Crystal  Symmetry  Theory  Result
monoclinic Ba₂V₃O₈(OH)  P2₁/m  r2SCAN+U shifted to the HSE06 gap  zero-frequency electronic refractive index 1.96; electronic part of the relative permittivity (εel) 3.85; refractive index n (λ = 589 nm) 2.01; Δn (long-wavelength limit) 0.081; Δn(589 nm) 0.089; Abbe number 30
hexagonal Ti₆PtTe₂  P6̄2m  r²SCAN  plasma frequency ωp 2.53 eV; root-mean-square Fermi velocity 2.70 ×10⁵ m/s; resistivity–mean free path product (ρλ) 21.4 ×10⁻¹⁶ Ω m²; minimum plasma frequency 1.46 eV; largest principal value of ωp 3.87 eV; ρλ product along the best axis 9.36 ×10⁻¹⁶ Ω m²
orthorhombic La₅Ni₂In₄  Pbam  r²SCAN  In 5s orbital occupancy per atom 1.2; DOS-weighted average of E − EF over occupied In 5s states -5.49 eV; In 5p orbital occupancy per atom 2.0; DOS-weighted average of E − EF over occupied In 5p states -1.66 eV
orthorhombic Lu₃Ir₃Ga₈  Immm  r²SCAN  plasma frequency ωp 3.13 eV; root-mean-square Fermi velocity 3.93 ×10⁵ m/s; resistivity–mean free path product (ρλ) 21.6 ×10⁻¹⁶ Ω m²; minimum plasma frequency 2.38 eV; largest principal value of ωp 3.54 eV; ρλ product along the best axis 16.5 ×10⁻¹⁶ Ω m²
tetragonal Ba₂BiO₄  I4/mmm  r²SCAN  N(EF) 0.11 per eV per atom
hexagonal ordered Ba₀.₅Ca₀.₅Sn₃  P6̄m2  r²SCAN  width of the hyperbolic frequency range 0.00 eV; average interband dielectric loss factor ε″ over the 800–2500 nm band 34
tetragonal Hf₂MoAl  P4/mmm  r²SCAN  spectral position of the reflectivity minimum 600 nm; dip reflectivity R_dip 48 %
MnPS3  R-3  r2SCAN+rVV10  P–S nearest-neighbor distance 2.03 angstrom; Mn–S nearest-neighbor distance 2.60 angstrom